Simulation summary

Q: What does PBE0-D3(BJ)/SMD//B3LYP-D4 give for the W–O bond-breaking reaction of WO2(OH)-OWO2OH (WO3 cluster model) in water with NH2OH as the O-nucleophile (plus 3 explicit H2O, etchant conc. 1 M, route beginning with attachment of the incoming group to the metal) (remark: this method missed its lab check; the change with temperature is unreliable; rough, as its top isn't a saddle; B3LYP-D4 and ωB97M-V disagree, so the saddle may be misplaced; the metal has fewer neighbors than in many solids, so may react far more easily than its film; the metal may hold too few waters; ωB97M-V's barriers on metals are below measured ones; forms with a further bridge, which can be much lower, were left out)?
A: The decadic logarithm of the Eyring–Polanyi rate per bond in s⁻¹ at 80 °C with etchant at 1 mol dm⁻³ is 4.7.